a shorted capacitor of tetragonal (P4mm) BaTiO3 (001) between Pt(001) electrodes, 17 cation planes thick, ending in BaO, fcc Pt strained to fit the film, abrupt single-domain model, with Ca in place of all the outermost cations at its top interface, polarized away from the top interface, at the interface that the polarization points away from; r2SCAN+rVV10 (remark: not checked against measurements); out-of-plane separation Δz between the film's outermost cations and the electrode's terminating plane 2.65 Å; buckling of the first electrode layer 0.33 Å; Bader charge per unit area of the electrode half nearer the interface -0.06 e/nm²; average atoms-in-molecules (AIM) charge q(O) of the film's outermost oxygen -1.15 e; height of the film's outermost O atom relative to its last cation plane 0.47 Å